Task: estimate the HSE06 result for an aluminum dopant on a zirconium site in HZO (HfZrO4) (Pc) (polar orthorhombic phase, Hf and Zr in alternate (001) planes, charge 0, spin 1/2, about C1 symmetry, nucleus: Zr with 7 O at 2.04 to 2.29 Å, 3.68 Å from the atom with the most spin) (remark: a lower, rearranged state exists).
Answer: CQ(⁹¹Zr) -19.9 MHz, quadrupole asymmetry parameter 0.87, ∫(ρ↑ − ρ↓) dV over the atom's Voronoi cell -0.001 electrons and integrated d spin density inside the atomic PAW sphere -0.001 electrons

Q: What does DD-PBE0 on HSE06 geometries give for F on O's site next to a vacancy of O in monoclinic ZrO2 (P21/c) (charge 0, spin 1/2, on the O site with 4 Zr at a mean 2.21 Å and the O site with 3 Zr at a mean 2.09 Å, about C1 symmetry, nucleus: Zr with 6 O at 2.04 to 2.31 Å, 3.33 Å from the atom with the most spin) (remark: not checked against measurements)?
A: The CQ(⁹¹Zr) is -23.0 MHz.

Q: What does HSE06 give for a nitrogen dopant on an oxygen site in zirconium silicate (ZrSiO4) (I4_1/amd) (charge 0, spin 1/2, about Cs symmetry, nucleus: Zr with 7 O at 2.13 to 2.33 Å and 1 N at 2.28 Å, 2.28 Å from the atom with the most spin)?
A: The CQ(⁹¹Zr) is -22.0 MHz, the quadrupole asymmetry parameter is 0.35, the ∫(ρ↑ − ρ↓) dV over the atom's Voronoi cell is -0.012 electrons, the PAW-sphere s spin population of the atom is -0.003 electrons, the atomic p spin population ρp (PAW sphere) is -0.001 electrons and the integrated d spin density inside the atomic PAW sphere is -0.011 electrons.

Task: estimate the r²SCAN on HSE06 geometries result for Zr on Si's site in α-quartz SiO2 (P3221) (charge -1, spin 1/2, about C2 symmetry, nucleus: Zr with 4 O at 2.00 to 2.02 Å, part of the defect and with the most spin) (remark: not checked against measurements; a lower, rearranged state exists).
Answer: CQ(⁹¹Zr) -60.8 MHz